rhombohedral ScHfNb<sub>2</sub>C<sub>4</sub> in R3m, No. 160 by r²SCAN => formation energy -0.8 eV/atom
tetragonal Sr<sub>2</sub>TcO<sub>4</sub> in I4/mmm, No. 139 by r²SCAN => density 5.73 g/cm³, energy above competing phases -19 meV/atom, cohesive energy 5.65 eV/atom
rhombohedral KCuGa<sub>2</sub>Ge<sub>2</sub> in R-3m, No. 166 by HSE06+D3 => density 5.01 g/cm³
orthorhombic La<sub>4</sub>O<sub>4</sub>Se<sub>3</sub> in Amm2, No. 38 by HSE06 => formation energy -3.0 eV/atom
trigonal Mg(BF<sub>4</sub>)I in P3, No. 143 by HSE06 => calculated least direct gap 5.06 eV
cubic Cs<sub>2</sub>KCeF<sub>6</sub> in Fm-3m, No. 225 by r²SCAN => shear modulus 15 GPa, Young's modulus 38 GPa
trigonal Tl<sub>2</sub>PbO<sub>2</sub> in P-3m1, No. 164 by PBEsol => magnetic moment 0.0 μB/atom
orthorhombic Co<sub>5</sub>Mn<sub>2</sub>O<sub>8</sub> in Immm, No. 71 by r²SCAN+U => volume 10 Å³/atom